Computed values

Hf5Ru4Ni (P4/mmm), (110) surface, 9.0 Å film / HISS / calculated E_gap: 0.00 eV
L12 AgCu₃ / TM (remark: doubtful: it includes the strain energy of another functional's geometry) / ΔHf: 0.09 eV per atom
orthorhombic Pb₄CdS₅ (Immm, No. 71) / PBEsol / hole effective mass mh* harmonically averaged over directions: 0.359 m_e
triclinic ordered Zn₀.₃₇₅Cd₀.₆₂₅Te (P1, No. 1) / r2SCANh / calculated E_gap: 1.92 eV
monoclinic Sn₂GeS₂Se₄ (C2/m, No. 12), sheet, 1 layer thick / rVV10 / EA: 5.72 eV
monoclinic AgCu₂ (C2/m, No. 12), neutral Cu vacancy (V(Cu)) (site 3 of 3), supercell of 36 atoms / r2SCAN / avg. 1NN radial relaxation around the defect (+ outward, − inward): -0.158 Å / largest displacement of a host atom: 0.179 Å
orthorhombic ordered Hf₀.₅Zr₀.₅N (Pmmn, No. 59), (010) slab, 6.8 Å thick film / r2SCAN / mean NN distance: 2.197 Å / film thickness (nucleus to nucleus): 4.789 Å / smallest interatomic separation: 2.130 Å
hexagonal Ti₆CoSb₂ (P6̄2m, No. 189), neutral Sb-on-Ti antisite (Sb(Ti)) (14-fold site), 27-atom supercell, elemental reference states / LDA (remark: doubtful: it includes the strain energy of another functional's geometry) / E_f: 0.45 eV
SnZnSeTe (P63mc), sheet, 2 layers / LDA / calculated E_gap: 0.69 eV
cubic MnFeNiGa (F4̄3m, No. 216), Ga-site Hg (Hg(Ga)), site fraction 1/8 / BEEF-vdW (remark: doubtful) / near-Fermi-level density of states (DOS, window half-width ≈ 0.4 eV): 0.818 states/eV per atom / electron spin polarization in an energy window around EF: 43.43 % / total spin moment ms of the cell: 31.76 μ_B
tetragonal CoPdSi (P4/nmm, No. 129), Si-site Al (Al(Si)), site fraction 1/8 / HSE06 (remark: doubtful: it includes the strain energy of another functional's geometry) / substitution energy: -2.35 eV
monoclinic CaLaAgTe₃ (P2₁/m, No. 11), (010) slab, 8.7 Å thick film / HSE06 / calculated E_gap: 1.76 eV
orthorhombic Ti₂VMo₅N₄ (Pmm2, No. 25), neutral Ti vacancy (Vac(Ti)) (site 1 of 2), 24-atom supercell, elemental reference states / HSE06 (remark: doubtful: it includes the strain energy of another functional's geometry) / E_f: 3.86 eV
tetragonal V₇Ir (I4/mmm, No. 139), neutral Ir vacancy (Vac(Ir)), V-rich environment, 32 atoms per supercell / PBEsol / E_f: 3.05 eV
tetragonal NaGaSe₂ (I4̄2d, No. 122) / r2SCANh / calculated E_gap: 2.97 eV
trigonal Sr₃Cu₂Zn₂As₄ (P3̄m1, No. 164) / LDA / near-Fermi-level density of states (DOS, window half-width ≈ 0.4 eV): 0.071 states/eV per atom
rhombohedral PbGe₂Br₆ (R3̄m, No. 166), neutral Ge vacancy (V(Ge)), supercell of 36 atoms / r2SCAN+rVV10 (remark: doubtful) / total spin moment ms of the cell: 2 μ_B
monoclinic Ba₂VS₄ (P2₁/m, No. 11), vanadium-site Cr (Cr(V)), site fraction 1/4 / HSE06 / substitution energy: 1.52 eV
monoclinic ordered In₀.₅Ga₀.₅Se₀.₈₇₅Te₀.₁₂₅ (Pm, No. 6), In-site Zn (Zn(In)) (site 1 of 4), site fraction 1/8 / HSE06+D3(BJ) (remark: doubtful: it includes the strain energy of another functional's geometry) / substitution energy: 0.78 eV
monoclinic ordered Y₃Ta₀.₅Nb₀.₅O₇ (C2, No. 5) / LDA / average electron effective mass: 1.17 m_e
Cu2SnTe3 (Cm), Se substituting for Te (next to 3 Cu and 1 Sn), 1 in 15 / LDA / near-Fermi-level density of states (DOS, window half-width ≈ 0.4 eV): 0.224 states/eV per atom
BaMg2P2O8 (P-3), (10-11) surface, 8.0 Å film / HSE06 / calculated lowest direct bandgap: 5.970 eV
triclinic ordered MoS₀.₂₅Te₁.₇₅ (P1, No. 1), neutral Te vacancy (V(Te)) (site 7 of 7), 24-atom supercell, elemental reference states / r2SCAN+rVV10 / E_f: 2.82 eV
tetragonal NiTaO₄ (I4₁md, No. 109), neutral O vacancy (V(O)) (next to 2 Ni and 1 Ta), supercell of 36 atoms / PBEsol (remark: doubtful: the moment doesn't fit the electron count, so bands are partly filled on this k-mesh) / total spin moment ms of the cell: 7.278 μ_B / largest local spin magnetic moment μ_spin: 1.148 μ_B